First-principles data

1. Th(SO4)F2 [P4/n], shells: F 2p O 2p: PBE-1/2 on F 2p and O 2p excess of the least direct gap over the band gap in PBE-1/2 on F 2p and O 2p 0.00 eV